DFT results

With r2SCAN+rVV10, we obtain for GeH4/Co(0001), clean surface (coverage 1.19 per nm², reacted: split into GeH (on Co) and 3 × H (on Co), 3 Ge-H bonds opened) a shortest bond from adsorbate Ge to surface Co of 2.28 Å and a shortest bond from adsorbate H to surface Co of 1.67 Å.